Computed values

With PBE, we obtain for trigonal BiLuO3 (space group P3m1) a density of 10.05 g/cm³, a mean distance to the nearest neighbour of 2.296 Å, a lattice constant a of 3.703 Å, a lattice constant c of 6.011 Å and a mean distance from the Bi site to its 7 nearest neighbours of 2.482 Å.
With r²SCAN, we obtain for Mg2Sb3AsO12 (space group Cmm2) a density of 5.845 g/cm³, a mean distance to the nearest neighbour of 1.933 Å, a lattice constant a of 6.507 Å, a lattice constant b of 6.528 Å, a lattice constant c of 9.106 Å and a mean distance from the As site to its 6 nearest neighbours of 1.855 Å.
Calculations on orthorhombic MnCoBi (space group Pnma) with PBEsol yield a density of 10.64 g/cm³, a mean distance to the nearest neighbour of 2.530 Å, a lattice constant a of 6.675 Å, a lattice constant b of 3.974 Å, a lattice constant c of 7.594 Å and a mean distance from the Bi site to its 9 nearest neighbours of 2.783 Å.
Calculations on orthorhombic TiGeSi (space group Pmc2_1) with PBEsol yield a density of 5.458 g/cm³, a mean distance to the nearest neighbour of 2.531 Å, a lattice constant a of 3.571 Å, a lattice constant b of 8.636 Å, a lattice constant c of 5.863 Å and a mean distance from the Ti site to its 9 nearest neighbours of 2.671 Å.
With r²SCAN, we obtain for GaAlSb2 (space group Cm) (Cm order with 39% unlike pairs) a density of 4.834 g/cm³, a mean distance to the nearest neighbour of 2.664 Å, a lattice constant a of 14.44 Å, a lattice constant b of 4.361 Å, a lattice constant c of 12.31 Å and a β of the conventional cell of 115.2 °.
Calculations on monoclinic ordered In0.5Ga0.5YN2 (space group Pm) with r²SCAN yield a density of 5.503 g/cm³, a mean distance to the nearest neighbour of 2.087 Å, a lattice constant a of 5.504 Å, a lattice constant b of 3.635 Å, a lattice constant c of 6.311 Å and a β of the conventional cell of 90.02 °.
Experimentally, K2CoF4 (I4/mmm) has a density of 3.22 g/cm³ and a = 4.074, c = 13.08 Å (tetragonal). With PBEsol, we obtain for K2NiF4-type potassium tetrafluorocobaltate(II) (space group I4/mmm) a density of 3.360 g/cm³, a mean distance to the nearest neighbour of 2.184 Å, a lattice constant a of 4.019 Å, a lattice constant c of 13.04 Å and a mean distance from the Co site to its 6 nearest neighbours of 2.018 Å.
Calculations on tetragonal Nb2IrCo (space group P4/mmm) with PBE yield a density of 12.03 g/cm³, a mean distance to the nearest neighbour of 2.713 Å, a lattice constant a of 2.838 Å, a lattice constant c of 7.489 Å and a mean distance from the Ir site to its 14 nearest neighbours of 2.952 Å.